{"formula": "S substituting for Si at the Si(001)/SiO2 interface (rough model)", "case": "1.69×10¹⁴ cm⁻²", "xc": "HSE06", "remark": "another sort of site lies lower; energies inside the oxide are probably several eV too high; a lone dopant may differ; an idealized interface; this method failed its lab check", "energy relative to the main interface site (in place of Si, in the interior of Si) [eV]": 1.52, "energy relative to the main interface site (in place of Si, in the second atomic layer of Si) [eV]": 0.00, "energy relative to the main interface site (in place of O, in the interface) [eV]": -1.40, "energy relative to the main interface site (in place of Si, in the interior of SiO2) [eV]": 8.51}
{"formula": "C in place of As at the interface of Al0.5Ga0.5As on GaAs(001)", "case": "1.56×10¹⁴ per cm²", "xc": "r2SCAN", "energy relative to the main interface site (in place of As, in the interior of GaAs) [eV]": 0.22, "energy relative to the main interface site (in place of As, in the seventh atomic layer of GaAs) [eV]": 0.23, "energy relative to the main interface site (in place of As, in the third atomic layer of GaAs) [eV]": 0.27, "energy relative to the main interface site (in place of As, in the first atomic layer of GaAs) [eV]": 0.13, "energy relative to the main interface site (in place of As, in the second atomic layer of Al0.5Ga0.5As) [eV]": 0.00, "energy relative to the main interface site (in place of As, in the interior of Al0.5Ga0.5As) [eV]": 0.07}
{"formula": "Ni as an interstitial at the interface of SiO2 on Si(110), abrupt model", "case": "1.59×10¹⁴ per cm²", "xc": "r2SCAN", "remark": "energies inside the insulator are largely the cost of charging the slab; an idealized interface; this method failed its lab check", "energy relative to the main interface site (as an interstitial, in the interior of Si) [eV]": 0.11, "energy relative to the main interface site (as an interstitial, in the interface) [eV]": 0.00, "energy relative to the main interface site (in place of O, in the interior of SiO2) [eV]": 2.24, "energy relative to the main interface site (as an interstitial, in the interior of SiO2) [eV]": 3.12}
{"formula": "substitutional Ga on the Si site at the Sc3Si5(11-20)/Si(001) interface", "case": "1.12×10¹⁴ cm⁻²", "xc": "HSE06", "remark": "a lone dopant may differ; an idealized interface; the same calculation in r2SCAN failed its lab check", "energy relative to the main interface site (in place of Si, in the interior of Si) [eV]": 1.22, "energy relative to the main interface site (in place of Si, in the third atomic layer of Si) [eV]": 0.46, "energy relative to the main interface site (in place of Si, in the second atomic layer of Si) [eV]": 0.15, "energy relative to the main interface site (in place of Si, in the first atomic layer of Si) [eV]": 0.00, "energy relative to the main interface site (in place of Si, in the interior of Sc3Si5) [eV]": 0.05}
{"formula": "Hf in place of Ga at the interface of Au(001) on β-Ga2O3(100)", "case": "2.83×10¹⁴ per cm²", "xc": "HSE06", "remark": "a lone dopant may differ; an idealized interface; the same calculation in r2SCAN failed its lab check on Si and Ge", "energy relative to the main interface site (in place of Ga, in the interior of β-Ga2O3) [eV]": 1.35, "energy relative to the main interface site (in place of Ga, in the fourth atomic layer of β-Ga2O3) [eV]": 1.88, "energy relative to the main interface site (in place of Ga, in the first atomic layer of β-Ga2O3) [eV]": 0.00}
{"formula": "substitutional N on the Si site at the WSi2(110)/Si(001) interface", "case": "1.12×10¹⁴ cm⁻²", "xc": "r2SCAN", "remark": "another sort of site lies lower; an idealized interface; this method failed its lab check", "energy relative to the main interface site (in place of Si, in the interior of Si) [eV]": 1.48, "energy relative to the main interface site (as an interstitial, in the interior of Si) [eV]": 1.40, "energy relative to the main interface site (in place of Si, in the seventh atomic layer of Si) [eV]": 1.38, "energy relative to the main interface site (in place of Si, in the third atomic layer of Si) [eV]": 0.28, "energy relative to the main interface site (in place of Si, in the second atomic layer of Si) [eV]": 0.32, "energy relative to the main interface site (as an interstitial, in the interface) [eV]": -0.82}
{"formula": "Cl_i at the SiO2/Si(001) interface (interface model with a dimer)", "case": "1.69×10¹⁴ cm⁻²", "xc": "r2SCAN", "remark": "energies inside the insulator are largely the cost of charging the slab; a lone dopant may differ; an idealized interface; this method failed its lab check", "energy relative to the main interface site (as an interstitial, in the interior of Si) [eV]": 2.91, "energy relative to the main interface site (as an interstitial, in the interface) [eV]": 0.00, "energy relative to the main interface site (in place of O, in the interface) [eV]": -0.09, "energy relative to the main interface site (as an interstitial, in the interior of SiO2) [eV]": 1.61, "energy relative to the main interface site (in place of O, in the interior of SiO2) [eV]": 1.16}
{"formula": "magnesium substituting for gallium at the Pd(001)/GaAs(001) interface", "case": "1.56×10¹⁴ cm⁻²", "xc": "HSE06", "remark": "an idealized interface; the same calculation in r2SCAN failed its lab check on Si and Ge", "energy relative to the main interface site (in place of Ga, in the interior of GaAs) [eV]": 0.64, "energy relative to the main interface site (in place of Ga, in the third atomic layer of GaAs) [eV]": 0.00}